DFT results

Formula & Symmetry & System & Functional & Remark & Result \\
\hline
wurtzite AlN & P63mc & B on Al's site next to Y on Al's site, charge +1, spin 1/2, about Cs symmetry, nucleus: Al with 4 N at 1.87 to 1.94 Å, 1.94 Å from the atom with the most spin & DFT-HSE06 & the isotropic part lacks core polarization & ²⁷Al principal hyperfine constant A_ii (smallest in magnitude) -21.1 MHz; intermediate-magnitude principal value of the ²⁷Al hyperfine tensor -23.5 MHz; aluminum-27 A-tensor principal value with the largest magnitude -24.1 MHz \\
beta-Si3N4 & - & Ge_Si-Si_N pair, charge +2, Cs symmetry, local vibrational mode: the 3rd highest of 3, mostly of atoms other than the defect's Si, in a phonon gap & PBEsol at r2SCAN's lattice & its lab check passed, but had no case like this; may lie within the host's longitudinal optical band & harmonic wavenumber 754 cm⁻¹ \\